Within r2SCAN, a Zn atom (with a share of the trapped electrons; neighbours O at 1.98, 1.99 and 2.05 Å; nearest metal Ga at 2.51 Å; 1.45 Å from the defect) at an O vacancy (charge 0; the missing O was bonded to 2 Ga and 1 Zn; nearest metals Ga at 1.4 Å, Zn at 1.4 Å, Ga at 2.1 Å, Zn at 3.5 Å and Zn at 3.6 Å) in amorphous InGaZnO₄ quenched at 3 K/ps (remark: not checked against measurements; a learned potential made the glass; with the core hole its sign may differ) is found to have an initial-state Zn 1s core-level shift (CLS) from the mean Zn binding energy in the defect-free film of 0.17 eV and a Zn 1s binding energy shift in the initial-state approximation, relative to the same atom without the defect of 0.59 eV.